Computed values

Within DFT-r2SCAN, a nearest-neighbor H<sub>i</sub>–Cl<sub>O</sub> pair in monoclinic ZrO<sub>2</sub> [P2<sub>1</sub>/c] (charge +2, on the O site with 3 Zr at 2.05 to 2.16 Å) is found to have an atoms-in-molecules (AIM) charge of one zirconium atom 3.1 Å from the defect's center of 2.63 e, a mean Bader charge on 2 O atoms at 3.2 Å from the defect centre of -1.31 e, an atoms-in-molecules (AIM) charge of one oxygen atom 3.3 Å from the defect's center of -1.33 e, an atoms-in-molecules (AIM) charge of one oxygen atom 3.6 Å from the defect's center of -1.36 e, a mean Bader charge on 2 O atoms at 3.8 Å from the defect centre of -1.35 e and an atoms-in-molecules (AIM) charge of one oxygen atom 4.0 Å from the defect's center of -1.36 e.